Within r2SCAN+rVV10, the reaction TiBr4 → TiBr3* + Br* on bare Cu(111) surface (supercell area of 0.88 nm²) (remark: a structure isn't fully relaxed) is found to have a QTAIM charge of the reacting Cu atom at the transition state of 0.04 e, a QTAIM charge of the reacting Ti atom at the transition state of 1.60 e and a QTAIM charge of the reacting Br atom at the transition state of -0.50 e.
Within harmonic transition-state theory on optB88-vdW//rev-vdW-DF2, the reaction NH3* → NH2* + H* on Ru(0001) precovered with 1.9 chd per nm² (1.59 nm² cell, chd: 1,3-cyclohexadiene) (remark: the same calculation in rev-vdW-DF2 missed its lab check on clean surfaces' barriers) is found to have a log10 of the rate constant of the forward reaction in s⁻¹ at 200 °C of 3.6, a log10 of the rate constant of the forward reaction in s⁻¹ at 300 °C of 5.2, a log10 of the rate constant of the forward reaction in s⁻¹ at 400 °C of 6.5 and a log10 of the reverse rate constant in s⁻¹ at 300 °C, per site at unit coverages of 2.3.
gaseous FeOF⁺ (quintet, cation of: fluorooxoiron) was studied in B2GP-PLYP-D3(BJ)//ωB97X-D3(BJ) (remark: the triplet is spin-contaminated, so the true gap may differ much; a ground state's spin is unsure; spin-contaminated; an electronic state is unsure), where its ΔE(quintet → triplet) excluding zero-point energy equals -0.04 eV.
Within HSE06 hybrid DFT, missing N atom near the interface of a Si2N2O film on Si(001) (at a depth of 3.2 Å in amorphous Si2N2O from interface 2, 3-fold coordinated by Si) (remark: one site in one model; this method missed its lab check) is found to have a one third of the trace of the 29Si hyperfine tensor A, atom with the most spin, charge state 0 of -856.8 MHz.
Within optB88-vdW//r2SCAN+rVV10, the reaction [C5H7O2]* + Ru(dmpd)2 → dmpd* + [C5H7O2]Ru(dmpd) (Ru(dmpd)2 = bis(2,4-dimethylpentadienyl)ruthenium) at a full inhibitor layer of acetylacetone (enol) (bound by Hacac + NH2* → C5H7O2* + NH3; 3.4 per nm²), less one molecule per cell, on NH2/NH-terminated amorphous Si3N4 (4.3 NH2/nm², 4.3 NH/nm²) (supercell area of 1.16 nm²) (remark: not checked against measurements; from a constrained structure, not a true saddle; its edge-sharing tetrahedra may be unusually reactive; one patch of a glass that a learned potential made; the slab has a lower form) is found to have an E_TS − E(separated reactants) of 6.02 eV and an activation barrier from the adsorbed state of 7.19 eV.
rhombohedral aluminum oxide (Al2O3) [R-3c, No. 167] (corundum phase, under uniaxial tensile stress in the [10-10] direction) was studied in r2SCAN meta-GGA, where its stiffness of the softest long-wavelength acoustic mode at a tensile strain of 10% equals 33.8 GPa.
a single gas-phase pair of neutral Y and Zr atoms (zero of energy at infinitely separated atoms, lowest electronic state obtained) was studied in scalar-relativistic r2SCAN (remark: not checked against measurements), where its interaction energy at a separation of 0.3 Å equals 9657.9 eV, its interaction energy at a separation of 0.35 Å equals 6461.2 eV, its interaction energy at a separation of 0.4 Å equals 4556.0 eV, its interaction energy at a separation of 0.45 Å equals 3297.8 eV, its interaction energy at a separation of 0.5 Å equals 2353.6 eV and its interaction energy at a separation of 0.6 Å equals 1288.3 eV.
Within HSE06 on r2SCAN geometries, a Zn atom (neighbours O at 2.00, 2.00, 2.02 and 2.36 Å; nearest metal Zn at 2.73 Å; 2.25 Å from the defect) with the most spin in its sphere at an O vacancy (charge +1; the missing O was bonded to 4 Zn; nearest metals Zn at 1.8 Å, Zn at 2.2 Å, Zn at 2.2 Å, Zn at 2.5 Å and Zn at 3.3 Å) in amorphous Ga-Zn oxide (Ga:Zn = 1:2) (remark: not checked against measurements; a learned potential made the glass; it may ionize in a larger cell; the isotropic part lacks core polarization; this form is never the stable one in HSE06) is found to have an isotropic HFCC of ⁶⁷Zn of 220 MHz, a smallest-magnitude ⁶⁷Zn A-tensor principal component of 214 MHz, an intermediate-magnitude principal value of the ⁶⁷Zn hyperfine tensor of 218 MHz and a principal ⁶⁷Zn HFCC (largest in magnitude) of 230 MHz.
the reaction of adsorbed Ta(NH)F3 with adsorbed H to form adsorbed Ta(NH)F2 and HF on the N-terminated (10-11) surface of ε-TaN was studied in optB88-vdW//rev-vdW-DF2 (remark: the same calculation in rev-vdW-DF2 missed its lab check; only an estimate, as no saddle converged; a reactant or product has no intact minimum), where its ΔE‡ from the separately adsorbed reactants equals 2.90 eV.
A complex of an Al atom occupying a Si lattice site and the O vacancy in alpha-quartz silicon dioxide (charge 0, spin 1/2, about C1 symmetry, nucleus: O with 1 Si at 1.60 Å and 1 Al at 1.68 Å, 3.35 Å from the atom with the most spin) was studied in HSE06 hybrid DFT (remark: this charge is never the stable one), where its l = 1 component of the spin population in the atom's PAW sphere equals 0.023 electrons.
Within PBEsol + Boltzmann transport, RhAl(110) (CsCl prototype) with randomly placed, subsequently annealed O atoms at an areal density of 4.0 per nm² (averaged over 2 independent structures, in-plane cell area 100 Å²) (remark: the same calculation in r2SCAN missed its lab check on pure metals; a wider cell would probably scatter more) is found to have a surface diffuseness 1 − p (0 = fully specular) of 0.515, a (ρ_film − ρ_0)·t/2 for a thick film with two identical surfaces, averaged over current directions of 14.27 μΩ cm nm, an excess resistivity × film thickness per surface, thick-film limit, for current flow along [001] of 19.19 μΩ cm nm and an excess resistivity × film thickness per surface, thick-film limit, for current flow along [1-10] of 9.35 μΩ cm nm.
Within RPBE//r2SCAN+rVV10, the reaction PH3(g) → PH2* + H* (dissociative adsorption; PH2 goes to the Ga atom and H to the P atom) at two bonded surface atoms (bare Ga and bare P) on clean In0.5Ga0.5P (110) facet (surface supercell of 1.36 nm²) (remark: not checked against measurements; one random arrangement of the alloy) is found to have an adsorption energy before reaction (negative if bound) of -0.19 eV and a ΔE_rxn from the separated reactants to the product of -0.21 eV.
Within PBEsol on r2SCAN+rVV10 geometries, an Al_Hf + V_O complex at the (110)-plane 180° domain wall in Pca2₁ orthorhombic Hf0.5Zr0.5O2 (with the tetragonal pattern reversed and the polar layers in register, cations ordered in planes that alternate along c, charge +1, defect at (0, 0, 0) and (0.25, -0.25, 0.25) of the non-polar parent's cell, 3-fold O site, one defect per 74 Å² of wall, wall moving with oxygen crossing the cation plane) (remark: not checked against measurements; depends on the cell's width) is found to have a clean-wall barrier for an equal wall area of 0.256 eV.
interstitial F in amorphous In-Ga-Zn oxide (In:Ga:Zn = 1:4:1) (at a site where it rests at charge -1 as a fluoride ion, with F bonded to Ga at 1.94 Å, In at 2.32 Å, Fermi level at the conduction band minimum, against ½F2) was studied in r2SCAN meta-GGA (remark: a learned potential made the glass; not checked against measurements; one site in one model), where its formation energy in charge state -1 equals -3.34 eV.
the gas-phase reaction Zr(NMe2)4 → ZrH(NMe2)3 + MeN=CH2 was studied in CCSD(T)//PBE0-D3(BJ) (remark: not checked against measurements), where its ΔrH(298 K) equals 184.8 kJ/mol.
orthorhombic W2CoB2 [Immm, No. 71] (single-crystalline, specularity parameter p = 0, average over crystal orientations) was studied in r2SCAN + a Boltzmann size-effect model (remark: not checked against measurements; its bulk resistivity comes from a calculation that missed its lab check), where its resistivity at 295 K for a film thickness of 5 nm equals 29.8 micro-ohm cm, its resistivity at 295 K for a film thickness of 10 nm equals 24.2 micro-ohm cm, its resistivity at 295 K for a film thickness of 20 nm equals 21.4 micro-ohm cm and its resistivity at 295 K for a film thickness of 50 nm equals 19.8 micro-ohm cm.